Calculated properties

[DFT (PBEsol)] weberite-type TaLa3O7, uniaxial [010] strain of -3%, laterally clamped (remark: without LO-TO splitting): highest zone-center phonon frequency = 837 cm-1
[DFT (PBEsol)] Ag2Au3 [C2/m] (remark: without LO-TO splitting): highest zone-center phonon frequency = 159 cm-1
[r²SCAN+rVV10] WTiSeTe3 [P3m1] (remark: without LO-TO splitting): highest zone-center phonon frequency = 298 cm-1
[DFT (r2SCAN)] TaVNi6 [Cmmm], +2% uniaxial strain along [100] (remark: without LO-TO splitting): highest zone-center phonon frequency = 280 cm-1
[DFT (PBEsol)] MgB2SeS3 [Cm], +2.25% equibiaxial strain in (100), other strain components zero (remark: without LO-TO splitting): highest zone-center phonon frequency = 757 cm-1
[PET-OMat-S (machine-learned potential)] Ni6MoHf [P-6m2] (remark: without LO-TO splitting): highest zone-center phonon frequency = 258 cm-1
[DFT (PBEsol)] LiSrAs [P6_3/mmc] (remark: without LO-TO splitting): highest zone-center phonon frequency = 392 cm-1
[DFT (r2SCAN)] ordered LiGa0.5Al0.5SeS [C2], with the lattice vectors of Li2InAlSe2S2 (remark: without LO-TO splitting): highest zone-center phonon frequency = 409 cm-1
[DFT (r2SCAN)] LaCuSn [P63mc] (remark: doubtful: this method may have relaxed the cell to another structure than the given one; without LO-TO splitting): highest zone-center phonon frequency = 185 cm-1
[DFT (r2SCAN)] B2AsSb [R3m] (remark: without LO-TO splitting): highest zone-center phonon frequency = 684 cm-1
[DFT (PBEsol)] Ca2BaBr6 [P-31m], ε_[0001] = -1.2%, uniaxial (remark: without LO-TO splitting): highest zone-center phonon frequency = 209 cm-1
[rVV10] La2H2ClI3 [P3m1], with the lattice vectors of Y2H2ClI3 (remark: without LO-TO splitting): highest zone-center phonon frequency = 1178 cm-1
[r²SCAN+D3(BJ)] AlRhBr6 [C2] (remark: without LO-TO splitting): highest zone-center phonon frequency = 311 cm-1
[PET-OMat-S (machine-learned potential)] SnPbTeSe [P2_1/m] (remark: without LO-TO splitting): highest zone-center phonon frequency = 119 cm-1
[hybrid DFT (HSE06)] TaPd5 [Cmmm], +2.4% biaxial strain in the (010) plane (remark: without LO-TO splitting): highest zone-center phonon frequency = 209 cm-1
[DFT (r2SCAN)] Cu2Ta3 [I4/mmm] (remark: without LO-TO splitting): highest zone-center phonon frequency = 203 cm-1
[CHGNet 0.3.0 (machine-learned potential)] Cu2CoBaO4 [P4/mmm] (remark: without LO-TO splitting): highest zone-center phonon frequency = 545 cm-1
[DFT (PBEsol)] BeKAs [P-6m2] (remark: without LO-TO splitting): highest zone-center phonon frequency = 547 cm-1
[SevenNet-0 (machine-learned potential)] Au3SeF2 [Immm] (remark: without LO-TO splitting): highest zone-center phonon frequency = 179 cm-1
[DFT (PBEsol)] ordered HgSe0.125Te0.875 [P-42m] (remark: without LO-TO splitting): highest zone-center phonon frequency = 154 cm-1
[hybrid DFT (HSE06)] AlCuMg [Imma], at p = 10 GPa (remark: without LO-TO splitting): highest zone-center phonon frequency = 497 cm-1
[HSE12s] Ni2B [I4/mcm], at 8 GPa (remark: without LO-TO splitting): highest zone-center phonon frequency = 480 cm-1
[DFT (PBEsol)] Pt4Sb [I4/m] (remark: without LO-TO splitting): highest zone-center phonon frequency = 156 cm-1
[rVV10] ordered In0.5Ga0.5S0.5Te0.5 [P-3m1] (remark: without LO-TO splitting): highest zone-center phonon frequency = 249 cm-1